Simulation summary

Calculations on Ti3SnB in P63/mmc with r2SCAN yield a resistivity times mean free path along worst axis of 31.5 ×10⁻¹⁶ Ω m².

Calculations on calcium manganese rhodium arsenide (Ca2MnRh3As4) in #115 with r2SCAN yield a resistivity times mean free path along worst axis of 45.4 ×10⁻¹⁶ Ω m².

Calculations on ThSbSe in #129 with r²SCAN+rVV10 yield a resistivity times mean free path along worst axis of 104 ×10⁻¹⁶ Ω m².

With r²SCAN+rVV10, we obtain for Ag4SiTe5 in I4 a resistivity times mean free path along worst axis of 27.6 ×10⁻¹⁶ Ω m².

With r²SCAN+rVV10, we obtain for nickel bismuth telluride (NiBi3Te) in #11 a resistivity times mean free path along worst axis of 68.0 ×10⁻¹⁶ Ω m².

Calculations on yttrium magnesium gallium germanide (YMgGaGe2) in #156 with r2SCAN yield a resistivity times mean free path along worst axis of 99.8 ×10⁻¹⁶ Ω m².

Calculations on intermetallic EuZnSn in #62 with r2SCAN yield a resistivity times mean free path along worst axis of 64.0 ×10⁻¹⁶ Ω m² and a spin polarisation of current of 34 %.

With r2SCAN, we obtain for SrCoIrAs2 in I-4m2 a resistivity times mean free path along worst axis of 30.6 ×10⁻¹⁶ Ω m².

Calculations on zirconium titanium nitride (Zr2TiN3) in #139 with r2SCAN yield a resistivity times mean free path along worst axis of 14.5 ×10⁻¹⁶ Ω m².

Calculations on intermetallic BaAuAl2 in #166 with r2SCAN yield a resistivity times mean free path along worst axis of 35.4 ×10⁻¹⁶ Ω m² and a spin polarisation of current of 2 %.

With r2SCAN, we obtain for intermetallic SrRhIr2Ga4 in #166 a resistivity times mean free path along worst axis of 41.7 ×10⁻¹⁶ Ω m².

Calculations on erbium cobalt boride (ErCo12B6) in #166 with r2SCAN yield a resistivity times mean free path along worst axis of 17.2 ×10⁻¹⁶ Ω m² and a spin polarisation of current of 53 %.

Calculations on FeNiCu in P4/nmm with r2SCAN yield a resistivity times mean free path along worst axis of 24.4 ×10⁻¹⁶ Ω m².

Calculations on La2PdAgAs2O2 in P-4m2 with r2SCAN yield a resistivity times mean free path along worst axis of 168 ×10⁻¹⁶ Ω m².

With r2SCAN, we obtain for LiNpTiS4 in Imma a resistivity times mean free path along worst axis of 277 ×10⁻¹⁶ Ω m² and a spin polarisation of current of 100 %.

With r2SCAN, we obtain for intermetallic Y4MgAgAl2 in #166 a resistivity times mean free path along worst axis of 22.9 ×10⁻¹⁶ Ω m².